Calculated properties

crystal	space group	system	theory	remark	result
Cu3Se2Te	P3m1	-	PET-OMAD-S (machine-learned potential)	without LO-TO splitting	highest phonon wavenumber at q = 0 (without LO–TO splitting) 226 cm-1
CuGaRbP2	P-4m2	-	PET-MAD-S 1.6 (machine-learned potential)	-	E_form -0.26 eV atom⁻¹
delta-MoN	P63mc	-1.5% biaxial strain in the (0001) plane	DFT-LDA	-	N(E) within ~0.4 eV of E_F 0.423 states/eV per atom
Al10MoNb	R-3	-3% uniaxial strain along [0001]	PW91	-	N(E) within ~0.4 eV of E_F 0.204 states/eV per atom